First-principles data

[TiF(OH)(H2O)4]⁺ cation in water, octahedral, S = 1/2 by ωB97M-V/SMD//B3LYP-D4 with no outer waters -> intrinsic atomic orbital charge on Ti 1.41 e, intrinsic atomic orbital charge on the F ligand -0.61 e, mean intrinsic atomic orbital charge per water ligand 0.16 e, intrinsic atomic orbital charge on the hydroxide ligand -0.45 e, intrinsic atomic orbital charge on the most positive H 0.440 e, spin population on Ti 0.99
the reaction Mo(CO)6* → Mo(CO)5* + CO* on Mo(321) precovered with 10.8 O per nm², 1.67 nm² cell by r²SCAN+rVV10//rev-vdW-DF2 (remark: the same calculation in rev-vdW-DF2 missed its lab check on clean surfaces' barriers; the layer rearranges into a higher form than its reference, and a lower one may exist; the clean surface was searched harder than the layer; it binds differently on the clean surface) -> energy of the transition state less that on the clean surface, both relative to the gas 5.34 eV
amorphous InGaZnO4 with 6.9 OH per nm², band of the bend of OH bonded to Ga and In (the 4th highest in wavenumber of 4 such; one mode per cell) at the reacting site before the step O-H* + WF6 → O-WF5* + HF, 1.2 nm² cell by rev-vdW-DF2 (remark: such values missed their lab check in r2SCAN+rVV10; one small patch, and a learned potential made the glass; less sure, as it couples to atoms that were held) -> harmonic wavenumber 393 cm-1
tantalum carbide (TaC) (No. 225), [110] tensile deformation with full transverse and shear relaxation by r2SCAN -> strain energy (at 1% tensile strain) 1.8 meV/atom, strain energy (at 2.5% tensile strain) 11.1 meV/atom, strain energy (at 5% tensile strain) 41.9 meV/atom, strain energy (at 7.5% tensile strain) 88.7 meV/atom
amorphous InZnO_x (In/Zn = 2/1), Zn atom (bonded to 4 O at 1.97 to 2.09 Å), non-defective cell, melt-quench realization 3 by HSE06 on r²SCAN geometries (remark: such values missed their lab check; a learned potential made the glass; the sign means little, as η is near 1) -> quadrupole coupling C_Q of ⁶⁷Zn -22.2 MHz
wurtzite AlN (P63mc), Hf on Al's site next to Hf on Al's site, charge 0, spin 1, about Cs symmetry, nucleus: Al with 4 N at 1.88 to 1.89 Å, 3.27 Å from the atom with the most spin, mean of 2 alike by r²SCAN on HSE06 geometries (remark: the ground state is unsure) -> quadrupole coupling eQVzz/h of ²⁷Al 1.63 MHz, net spin on the atom (in its Voronoi cell) 0.009 electrons
bare monoclinic ZrO2(001), etch step *OH + *OH → *O + H2O(g) (H2O forming from OH and a neighbouring OH; once the site has reacted with 2 HBr), 1.07 nm² cell by r²SCAN+rVV10 (remark: the initial surface may have a lower form; the saddle covers only a later part of the step; the surface is metastable, as it has a lower form) -> zero-point correction to the activation barrier (from the start of the path) -0.09 eV
aqueous Al(OH)2(H2O)-OAl(OH)2(H2O), before any attack on the bond shown by the dash by B3LYP-D4/C-PCM -> Al-O distance (bond to the leaving group) 1.843 Å
Si(100)-(2×1), with one NH2 and one H on each dimer, and every NH2 on the same side of the row, gain peak (mostly the scissor of CH2 bonded to C and N) in the infrared difference spectrum (after less before, reacting groups only, field normal to the surface, 20 cm-1 line width) of the step N-H* + Hf(NEtMe)4 → N-Hf(NEtMe)3* + HNEtMe, 1.2 nm² cell by r²SCAN+rVV10 (remark: the product may have lower forms) -> harmonic wavenumber 1465 cm-1
an O vacancy with added 2 H near the interface of amorphous Al2O3 on β-Ga2O3(-201), 3.3 Å into the β-Ga2O3 from interface 1 by r2SCAN (remark: one site in one model; the passivant doesn't stay bonded at the defect; not checked against measurements) -> binding energy (positive if bound) relative to 2 separate atoms of interstitial H 4.3 Å into the β-Ga2O3 (Fermi level at the VBM of β-Ga2O3) -1.26 eV
Hf(CH3O)(CH3)/HfN(100) with mixed Hf/N termination by RPBE//rev-vdW-DF2 (remark: the same calculation in rev-vdW-DF2 missed its lab check) -> formation energy (against Hf(s), CH4(g), H2O(g) and H2(g)) 0.99 eV
alpha-quartz SiO2 (P3221), N on O's site next to S on O's site, charge 0, spin 1/2, about C1 symmetry, nucleus: O with 2 Si at 1.60 to 1.61 Å, 5.37 Å from the atom with the most spin by PBEsol on HSE06 geometries -> isotropic ¹⁷O hyperfine coupling a -2.27 MHz, axial ¹⁷O hyperfine coupling b (A∥ = a + 2b) -2.39 MHz, quadrupole coupling eQVzz/h of ¹⁷O -5.06 MHz, net spin on the atom (in its Voronoi cell) 0.015 electrons
amorphous 2:1:3 indium-gallium-zinc oxide, O atom (bonded to 1 In, 1 Ga and 1 Zn; 3.03 Å from the defect) at an O vacancy (charge +2; the missing O was bonded to 1 In, 1 Ga and 2 Zn; nearest metals Zn at 2.2 Å, Ga at 2.3 Å, Zn at 2.4 Å, In at 2.6 Å and Zn at 3.4 Å) by HSE06 on r²SCAN geometries (remark: such values missed their lab check; a learned potential made the glass) -> quadrupole coupling C_Q of ¹⁷O 5.09 MHz
Si(NH2)2(OH)-NHSiH3 + H2O reaction in aqueous solution (Si–N cleavage, silicon nitride cluster model), associative mechanism, in pure water, 6 extra water molecules treated explicitly by r²SCAN-D4/SMD//B3LYP-D4 (remark: this method missed its lab check; in ωB97M-V/SMD it lies below a neighboring minimum, so is no barrier from that side) -> Gibbs energy of the first transition state relative to the separated reactants (Si-O forms, 25 °C) 36.5 kJ/mol, Gibbs energy of the second transition state relative to the separated reactants (H transfer, 25 °C) 24.8 kJ/mol, Gibbs energy of the third transition state relative to the separated reactants (2 H transfers, 25 °C) 17.5 kJ/mol, Gibbs energy of the fifth transition state relative to the separated reactants (H transfer, 25 °C) 1.7 kJ/mol, Gibbs energy of the sixth transition state relative to the separated reactants (Si-N breaks, 25 °C) -3.6 kJ/mol
rupture of the Si–N linkage of Si(NH2)2(OH)-N(SiH3)2, a molecular model of silicon nitride, by HF together with HCl in aqueous medium, associative reaction path, 1 M etchant as a preformed complex, 3 added explicit waters by LC-ωPBE-D3(BJ)/SMD//B3LYP-D4 (remark: this method missed its lab check; probably overstates the barrier, as another protonated group would leave first; ωB97M-V's Si-N barriers are far below those from measured etch rates) -> Gibbs energy barrier at 25 °C (largest rise from the reactants or any minimum reached first) 54.5 kJ/mol, log10 of the Eyring rate per bond in s⁻¹ (25 °C, 1 mol/L of preassociated etchant) 3.2
C (No. 227), Mg on a lattice site, spin-polarized, total moment 2 μB at charge state 0 and 1 μB at charge state -1 by r2SCAN (remark: such energies were too low in their lab check) -> vertical emission energy if radiative (electron capture at charge 0) 2.61 eV, vertical photoionization energy (electron release from charge -1) 2.72 eV, vertical emission energy if radiative (hole capture at charge -1) 1.64 eV, vertical photoionization energy (hole release from charge 0) 1.74 eV
the aqueous equilibrium [Cu(C10H13N2O8)]⁻ ⇌ [Cu(C10H12N2O8)]²⁻ + H⁺, ligand, in any protonation state: ethylenediaminetetraacetate by ωB97M-V/SMD//B3LYP-D4 with 12 explicit outer waters (remark: this method missed its lab check; the method's mean absolute error on like measurements is 1.6 log units) -> pKa at 25 °C 5.1, standard Gibbs energy of reaction at 25 °C 29.2 kJ/mol
defect complex of an oxygen vacancy and an added hydrogen atom near the a-ZrO2/a-Al2O3 heterointerface, 0.9 Å deep in a-Al2O3, measured from interface 1 by r2SCAN (remark: one site in one model; includes a wider rearrangement of the stack; not checked against measurements) -> binding energy (positive if bound) relative to interstitial H 4.7 Å into the amorphous Al2O3 (Fermi level at the CBM of amorphous ZrO2) 0.31 eV
Ge(111) surface with each topmost Ge atom bonded to one H atom, etch step (*Ge)GeBr3 → *GeBr + GeBr2(g) (GeBr2 leaving), simulation cell of 1.25 nm² by r²SCAN+rVV10 (remark: so low a frequency is only rough) -> lower bound on the transition state's imaginary frequency 85 cm-1
CuAl2 intermetallic (No. 140), substrate-free layer, 0.8 nm thick, parallel to the (100) plane, 8 atomic layers, Al termination on both faces, as-cut d12 = 1.09 Å to the subsurface Al layer, ordered Cl overlayer on the top face, coverage 3.5 atoms nm⁻² by r2SCAN -> density of states at the Fermi level (per atom of the conductor) 0.332 states/(eV atom)
reaction Ir(cod)(Cp)* + H* → Ir(cod)* + CpH* on Ir(211), cod: 1,5-cyclooctadiene by harmonic transition-state theory on RPBE//rev-vdW-DF2 (remark: an adsorbate's ring lies on the surface, and has nearly left its metal; the saddle is only one stage's, and another may be higher; the barrier may be far too high, as the path may not begin at the reactant's lowest pose; DFT didn't follow the whole path) -> log10 of the forward rate constant in s⁻¹ (200 °C, per site at unit coverages) -15.6, log10 of the forward rate constant in s⁻¹ (300 °C, per site at unit coverages) -10.5, log10 of the forward rate constant in s⁻¹ (400 °C, per site at unit coverages) -7.0
Ge4 S3 Se1 (No. 2), substitutional K impurity at the Ge site, chemically ordered alloy, 2i site, 3 S neighbors, mean bond length 2.44 Å by r²SCAN+rVV10 with HSE06 band edges (remark: this method missed its lab check) -> highest stable charge 0.00 e, lowest stable charge -1 e
gas-phase ligand exchange NbH3Cp2 + Zn(C2H5)2 → NbH2(C2H5)Cp2 + ZnH(C2H5) by ωB97X-D3(BJ) -> activation entropy at 298 K and 1 bar (from separated reactants, singlet path) -176.9 J/(mol K), zero-point contribution to the activation enthalpy (from separated reactants, singlet path) 2.5 kJ/mol
4H-SiC, Mg–F complex (Mg_Si–F_i), minimum-energy configuration at every charge state by HSEsol (remark: not checked against measurements) -> relaxation volume (charge -1, Fermi level at the valence band top) 15.6 Å³, relaxation volume (charge -1, Fermi level at the conduction band bottom) 15.2 Å³, slope of the formation energy with tensile biaxial strain in the (001) plane (charge -1, Fermi level at the valence band top) -289 meV/%, slope of the formation energy with tensile strain under uniaxial stress along [100] (charge -1, Fermi level at the valence band top, minimum over orientations) -115 meV/%, slope of the formation energy with tensile strain under uniaxial stress along [100] (charge -1, Fermi level at the valence band top, maximum over orientations) -113 meV/%
reaction Co(iPr-amd)* + H* → Co* + HiPr-amd* on Co/Si-terminated CoSi2(110), HiPr-amd: N,N'-diisopropylacetamidine, iPr-amd: N,N'-diisopropylacetamidinate by harmonic transition-state theory on r²SCAN+rVV10//rev-vdW-DF2 (remark: the same calculation in rev-vdW-DF2 missed its lab check on barriers) -> log10 of the forward rate constant in s⁻¹ (200 °C, per site at unit coverages) 2.1, log10 of the forward rate constant in s⁻¹ (300 °C, per site at unit coverages) 4.1, log10 of the forward rate constant in s⁻¹ (400 °C, per site at unit coverages) 5.5, log10 of the backward rate constant in s⁻¹ (300 °C, per site at unit coverages) 3.9
loss of one H atom from adsorbed CH3OH to the Rh(211) surface, leaving CH2OH* and H*, at a CO precoverage of 9.4 per nm², in-plane cell area 1.07 nm² by harmonic transition-state theory on optB88-vdW//rev-vdW-DF2 (remark: the same calculation in rev-vdW-DF2 missed its lab check on clean surfaces' barriers; the barrier may be far too high, as the path may not begin at the reactant's lowest pose) -> log10 of the forward rate constant in s⁻¹ (200 °C) 3.4, log10 of the forward rate constant in s⁻¹ (300 °C) 5.2, log10 of the forward rate constant in s⁻¹ (400 °C) 6.4, log10 of the backward rate constant in s⁻¹ (300 °C, per site at unit coverages) 12.1
amorphous In-Ga-Zn oxide (In:Ga:Zn = 5:1:6), O atom (neighbours Zn at 2.03 Å (which has 5 O), In at 2.15 Å (5 O), In at 2.16 Å (6 O), In at 2.21 Å (5 O)), defect-free, quenched sample 5, 1 eV broadening, energy scale calibrated to ZnO's measured peak by r²SCAN with a full core hole (remark: such values missed their lab check; a learned potential made the glass) -> onset of the O K-edge absorption (where the cross-section reaches 0.25 Mb) 531.35 eV, centroid of the O K-edge absorption (over 528 to 548 eV) 538.40 eV, peak energy of the O K-edge absorption (1st of 4 peaks) 533.3 eV, peak energy of the O K-edge absorption (2nd of 4 peaks) 537.3 eV, peak energy of the O K-edge absorption (3rd of 4 peaks) 539.9 eV, peak energy of the O K-edge absorption (4th of 4 peaks) 544.5 eV
hafnium zirconium oxide (HfZrO4) (No. 7), Si–vacancy complex (Si_Hf–Va_O), O site, CN = 2 Hf + 1 Zr, ⟨d⟩ = 2.11 Å, M = 1 μB (q = +1) and 0 μB (q = 0), metastable geometry for q = +1 by DD-r²SCAN (remark: it has rearranged away from the named sites; one charge is never the lowest (negative U); such values missed their lab check) -> emission width at 0 K (electron capture at charge +1) 0.56 eV
AlH(CH3)2 adsorbed on a NiAl(110) surface terminated by aluminum and nickel and already carrying 2.4 cyclopentadienyl ligands per square nanometer, in-plane cell area 1.64 nm² by RPBE//rev-vdW-DF2 (remark: the same calculation in rev-vdW-DF2 missed its lab check on clean surfaces; the layer rearranges into a higher form than its reference, and a lower one may exist; the search may have missed a lower arrangement of the layer; the clean surface's cell may differ in width) -> change in adsorption energy from the clean surface (positive if weaker) 0.49 eV
amorphous GaZnO_x (Ga/Zn = 2/1), O atom (neighbours Ga at 1.85 Å (which has 4 O), Ga at 1.91 Å (5 O), Ga at 2.00 Å (4 O); 2.62 Å from the defect) at interstitial H (charge -1; as H on metal; nearest metals Ga at 1.6 Å, Ga at 2.5 Å, Ga at 2.9 Å, Ga at 3.0 Å and Ga at 3.2 Å) by r2SCAN (remark: such values missed their lab check; a learned potential made the glass; usually not the lowest form at this charge; the sign means little, as η is near 1) -> quadrupole coupling C_Q of ¹⁷O 4.65 MHz, field-gradient asymmetry η 1
Ge dangling bond (backed by three O) after F addition, near the GeO2/Ge(001) interface, 3.6 Å deep in a-GeO2, measured from interface 2 by r2SCAN (remark: one site in one model; a nearby site is lower; a lower state of another sort isn't counted; the site was built around H, so may be tight; a lower structure may be missing; not checked against measurements) -> binding energy (positive if bound) relative to a free F atom (charge 0 before and after) 5.23 eV, binding energy (positive if bound) relative to a free F atom (Fermi level at the VBM of Ge) 5.23 eV, binding energy (positive if bound) relative to a free F atom (Fermi level at mid-gap of Ge) 5.23 eV, binding energy (positive if bound) relative to a free F atom (Fermi level at the CBM of Ge) 5.23 eV
amorphous InZnO_x (In/Zn = 1/5), Zn atom (bonded to 4 O; 2.61 Å from the defect) at interstitial H (charge -1; as H on metal; nearest metals Zn at 1.7 Å, Zn at 1.7 Å, Zn at 2.6 Å, In at 2.6 Å and In at 3.3 Å) by r2SCAN (remark: not checked against measurements; a learned potential made the glass; usually not the lowest form at this charge; without the cell's charged background, about 0.2 eV higher per unit of positive charge; with the core hole its sign may differ) -> initial-state Zn 1s binding-energy shift (relative to its element's mean in the defect-free film) 0.12 eV, initial-state Zn 1s binding-energy shift (relative to the same atom without the defect) 0.08 eV